| Formula | Symmetry | Theory | Compression modulus [GPa] |
|---|---|---|---|
| Sn$_2$Ge$_2$SeS$_2$Te | Pm | LDA | 39 |